Computed values

## Hf$_2$GaC(11$\bar{2}$0) slab (space group P6$_3$/mmc), t$_{film}$ = 8.1 Å
DFT (r2SCAN) results
mean distance to the nearest neighbour: 2.290 Å
distance between the film's outermost nuclei: 6.466 Å
shortest distance between two atoms: 2.137 Å

## MgLaAgIn (space group F-43m), (110) surface, 12.9 Å film
DFT (r2SCAN) results
mean distance to the nearest neighbour: 3.046 Å
distance between the film's outermost nuclei: 11.06 Å
shortest distance between two atoms: 2.974 Å

## antiperovskite Sr$_3$GeO(001) slab (space group Pnma), t$_{film}$ = 3.5 Å
DFT (PBEsol) results
mean distance to the nearest neighbour: 2.557 Å
distance between the film's outermost nuclei: 2.153 Å
shortest distance between two atoms: 2.393 Å

## Ag$_3$PTe$_4$(100) slab (space group Pmn2$_1$), t$_{film}$ = 4.3 Å
hybrid DFT (HSE06) results
mean distance to the nearest neighbour: 2.528 Å
distance between the film's outermost nuclei: 4.139 Å
shortest distance between two atoms: 2.409 Å

## Nb$_5$IrRh$_4$(101) slab (space group P4/mmm), t$_{film}$ = 11.2 Å
DFT (r2SCAN) results
mean distance to the nearest neighbour: 2.683 Å
distance between the film's outermost nuclei: 10.52 Å
shortest distance between two atoms: 2.620 Å

## Mg$_2$LaPd$_2$(100) slab (space group I4/mmm), t$_{film}$ = 10.3 Å
DFT (r2SCAN) results
mean distance to the nearest neighbour: 2.751 Å
distance between the film's outermost nuclei: 8.568 Å
shortest distance between two atoms: 2.594 Å

## MgGa2Te4 (space group I-42m), (101) surface, 21.4 Å film
hybrid DFT (HSE06) results
mean distance to the nearest neighbour: 2.631 Å
distance between the film's outermost nuclei: 20.53 Å
shortest distance between two atoms: 2.493 Å

## Heusler Rh$_2$CuSn(110) slab, t$_{film}$ = 8.7 Å
DFT (r2SCAN) results
mean distance to the nearest neighbour: 2.627 Å
distance between the film's outermost nuclei: 6.748 Å
shortest distance between two atoms: 2.599 Å

## CsGeTaS$_5$(010) slab (space group P$\bar{1}$), t$_{film}$ = 13.2 Å
hybrid DFT (HSE06) results
mean distance to the nearest neighbour: 2.386 Å
distance between the film's outermost nuclei: 15.46 Å
shortest distance between two atoms: 2.107 Å

## ZrCoSi$_3$(100) slab (space group Cmmm), t$_{film}$ = 3.8 Å
DFT (r2SCAN) results
mean distance to the nearest neighbour: 2.433 Å
distance between the film's outermost nuclei: 3.134 Å
shortest distance between two atoms: 2.331 Å

## SnO$_2$ (stannic oxide) (space group P$\bar{3}$m1), freestanding sheet, 3 ML
r2SCAN+D3(BJ) results
mean distance to the nearest neighbour: 2.094 Å
height between the outermost atoms: 11.13 Å
mean spacing of the layers: 4.572 Å

## CaRu$_2$C$_2$(100) slab (space group I4/mmm), t$_{film}$ = 7.5 Å
DFT (r2SCAN) results
mean distance to the nearest neighbour: 2.094 Å
distance between the film's outermost nuclei: 6.414 Å
shortest distance between two atoms: 1.901 Å